First-principles data

CCSD(T) with measured sublimation enthalpies predicts that the reaction Rh(Me-amd)(CO)2(g) + AlH3(N(CH3)3)(g) → Rh(s) + AlH2(Me-amd)(g) + N(CH3)3(g) + 2 CO(g) + 1/2 H2(g) (Me-amd: N,N'-dimethylacetamidinate) has a heat of reaction at 298 K (ΔH) of -0.27 eV. ωB97M(2) with measured sublimation enthalpies gives the reaction Cu(acac)2(g) + 3/2 O2(g) → Cu(s) + 2 CH3C(O)CHO(g) + 2 CH2CO(g) + H2O(g) (acac: acetylacetonate) (remark: the same calculation in ωB97M-V missed its lab check) a heat of reaction at 298 K (ΔH) of -1.97 eV. CCSD(T) with measured sublimation enthalpies gives the reaction Ir(EtCp)(chd)(g) + 3/4 O2(g) → Ir(s) + cyclo[C(CHCH3)CHCHCHCH](g) + C6H6(g) + 3/2 H2O(g) (chd: 1,3-cyclohexadiene) a heat of reaction at 298 K (ΔH) of -2.82 eV. ωB97M-V with measured sublimation enthalpies and rev-vdW-DF2's formation energy of the solid predicts that the reaction Ti(C6H6)2(g) + 2 SiH3CH3(g) → TiSi2(s) + 2 C6H6(g) + 2 H2(g) + 2 CH4(g) (remark: this method missed its lab check) has a heat of reaction at 298 K (ΔH) of -3.17 eV. ωB97M(2) with measured sublimation enthalpies gives the reaction Pt(CH3)3Cp(g) + 23 O3(g) → Pt(s) + 8 CO2(g) + 23 O2(g) + 7 H2O(g) (remark: the same calculation in ωB97M-V missed its lab check) a heat of reaction at 298 K (ΔH) of -94.06 eV. ωB97M(2) with measured sublimation enthalpies gives the reaction Ru(PhEt)(chd)(g) → Ru(s) + PhEt(g) + chd(g) (PhEt: ethylbenzene, chd: 1,3-cyclohexadiene) (remark: the same calculation in ωB97M-V missed its lab check) a heat of reaction at 298 K (ΔH) of -0.14 eV.